DFT results

At the r2SCAN level, a (110) slab of LaPt4In in F-43m (outermost layer LaPt2In, subsurface 2 Pt and, on the other side, outermost layer 2 Pt, subsurface LaPt2In) shows a mean surface excess energy per unit area of 1.29 J/m2 and an isotropic part of the mean tensile surface stress of 1.5 N/m.
At the r2SCAN level, a (100) slab of tetragonal barium titanium oxide in P4mm (outermost layer BaO, subsurface TiO2 and, on the other side, outermost layer TiO2, subsurface BaO) shows a mean surface excess energy per unit area of 1.13 J/m2, an E − E_VBM of occupied surface states of 0.74 eV and an isotropic part of the mean tensile surface stress of 2.0 N/m.
At the r2SCAN level, a (0001) slab of LaRh3 in R-3m (outermost layer Rh, subsurface La and, on the other side, outermost layer La, subsurface 3 Rh) shows a mean surface excess energy per unit area of 1.51 J/m2 and an isotropic part of the mean tensile surface stress of 3.1 N/m.
According to r2SCAN, a (100) slab of VIr3 in Pm-3m (outermost layer 2 Ir, subsurface VIr and, on the other side, outermost layer VIr, subsurface 2 Ir) has a mean surface excess energy per unit area of 3.44 J/m2 and an isotropic part of the mean tensile surface stress of 2.8 N/m.
According to r2SCAN, a (112) slab of CaLaCuAl7 in P4mm (outermost layer half a plane of Al, subsurface Al and CaLaAl4 and, on the other side, outermost layer half a plane of Al, subsurface CuAl) has a mean surface excess energy per unit area of 1.08 J/m2 and an isotropic part of the mean tensile surface stress of 1.2 N/m.
According to r2SCAN, a (011) slab of YbCoC2 in Amm2 (outermost layer half a plane of Yb, subsurface C and, on the other side, outermost layer half a plane of Yb, subsurface Co) has a mean surface excess energy per unit area of 2.40 J/m2 and an isotropic part of the mean tensile surface stress of -1.0 N/m.
At the r2SCAN level, a (110) slab of Sc7Ga3N2 in Cmmm (outermost layer Sc, subsurface ScN, Sc and ScN and, on the other side, outermost layer Ga, subsurface Sc) shows a mean surface excess energy per unit area of 1.60 J/m2 and an isotropic part of the mean tensile surface stress of 1.4 N/m.
At the r²SCAN+rVV10 level, the (10-1) surface of SbAs3Se6 in P21/m (ending in Se over Sb, Se and AsSe and, on the other side, ending in Se over As, Se and As) shows a mean surface excess energy per unit area of 0.26 J/m2, an empty surface state depth below EC of 0.13 eV and an isotropic part of the mean tensile surface stress of 0.4 N/m.
According to r2SCAN, a (001) slab of CaRu2GeC in Cmcm (outermost layer Ru, subsurface C and, on the other side, outermost layer CaGe, subsurface Ru) has a mean surface excess energy per unit area of 1.64 J/m2 and an isotropic part of the mean tensile surface stress of 1.3 N/m.
According to r²SCAN+rVV10, the (101) surface of Cu2MgSiTe4 in I-42m (ending in half a plane of Mg over Te) has a mean surface excess energy per unit area of 0.53 J/m2, an E − E_VBM of occupied surface states of 0.24 eV and an isotropic part of the mean tensile surface stress of -0.2 N/m.
According to r2SCAN, a (100) slab of Na3OCl in Pm-3m (outermost layer NaCl, subsurface Na2O and, on the other side, outermost layer Na2O, subsurface NaCl) has a mean surface excess energy per unit area of 0.42 J/m2, an E − E_VBM of occupied surface states of 0.15 eV, an empty surface state depth below EC of 0.19 eV and an isotropic part of the mean tensile surface stress of 0.6 N/m.
At the r2SCAN level, a (100) slab of Sc4MgPd5 in P4/mmm (outermost layer Sc4Mg, subsurface 5 Pd and, on the other side, outermost layer 5 Pd, subsurface Sc4Mg) shows a mean surface excess energy per unit area of 1.72 J/m2 and an isotropic part of the mean tensile surface stress of 1.0 N/m.
At the r²SCAN+rVV10 level, a (100) slab of HgCd3Te4 in P-43m (outermost layer Hg (out of HgCd), subsurface 2 Te and, on the other side, outermost layer Cd (out of HgCd), subsurface 2 Te) shows a mean surface excess energy per unit area of 0.34 J/m2 and an isotropic part of the mean tensile surface stress of 0.2 N/m.
At the r2SCAN level, a (111) slab of ZrNi4In in F-43m (outermost layer In, subsurface Ni and, on the other side, outermost layer 3 Ni, subsurface Zr) shows a mean surface excess energy per unit area of 1.83 J/m2 and an isotropic part of the mean tensile surface stress of 2.1 N/m.
According to r2SCAN, a (10-11) slab of Fe3CoSi4 in R3 (outermost layer CoSi, subsurface Si and, on the other side, outermost layer FeSi, subsurface Si) has a mean surface excess energy per unit area of 2.13 J/m2 and an isotropic part of the mean tensile surface stress of 2.1 N/m.
At the r2SCAN level, a (011) slab of SrPtAuAl5 in Imm2 (outermost layer half a plane of Sr, subsurface Al and Au and, on the other side, outermost layer half a plane of Sr, subsurface Al and Pt) shows a mean surface excess energy per unit area of 1.33 J/m2 and an isotropic part of the mean tensile surface stress of 1.3 N/m.